Calculated properties

amorphous HfO2 surface with F at an areal density of 6.7 atoms/nm², surface Hf atom (bonded to 3 O and 3 F, and to F of the adsorbate; 2.7 Å below the adsorbate-free surface's top heavy atom) beside intact adsorbed XeF2, coverage 0.84 × 10¹⁴ cm⁻²
functional: r²SCAN ΔSCF on r²SCAN+rVV10 geometries
remark: its lab check passed, but had no case like this; one small patch, and a learned potential made the glass; the surface is metastable, as it has a lower form; its calibration, in a metal, may not carry over; at best metastable, as a reacted form is lower; less sure for a transition metal in a compound
Hf 4f7/2 core-level binding energy (CLBE, from the surface's pre-adsorption vacuum level, aligned to one measured peak): 22.72 eV